Calculated properties

P63/mmc GaS(0001) on R-3 Te4O9(0001); r2SCAN+rVV10; work of separation: 0.268 J/m²; shortest distance across: 3.29 Å; interface dipole: -0.00473 eV
cubic zinc selenide (110) on a monoclinic ScAl3N4(010) [wurtzite (11-20)] substrate; r2SCAN+rVV10; work of separation: 0.932 J/m²; shortest distance across: 1.95 Å; interface dipole: 0.883 eV
rhombohedral aluminum fluoride (01-12) on a rhombohedral alumina(01-12) substrate; r2SCAN+rVV10; work of separation: 1.53 J/m²; shortest distance across: 1.72 Å; interface dipole: 3.14 eV
chromium(110) coating on yttrium orthoaluminate (001); r2SCAN+rVV10 (remark: this method failed a lab check: a work of adhesion's change between two substrates); work of separation: 2.15 J/m²; work of adhesion (at most twice the metal's surface energy): 2.15 J/m²; contact angle: 108 degrees
cubic lead sulfide (100) on an orthorhombic potassium aurate (010) substrate; r2SCAN+rVV10; work of separation: 0.301 J/m²; shortest distance across: 3.29 Å; interface dipole: 1.08 eV
hexagonal boron nitride (0001) on a trigonal BaMg2As2(10-11) substrate; r2SCAN+rVV10; work of separation: 0.343 J/m²; shortest distance across: 2.88 Å; interface dipole: -0.630 eV
cubic tantalum carbide (100) on a tetragonal diplatinum silicide (112) substrate; r2SCAN+rVV10; work of separation: 2.03 J/m²; shortest distance across: 1.99 Å; contact potential: -1.68 eV
rhombohedral cadmium chloride (0001) on an orthorhombic dysprosium chloride (021) substrate; r2SCAN+rVV10; work of separation: 0.118 J/m²; shortest distance across: 3.50 Å; interface dipole: 0.0342 eV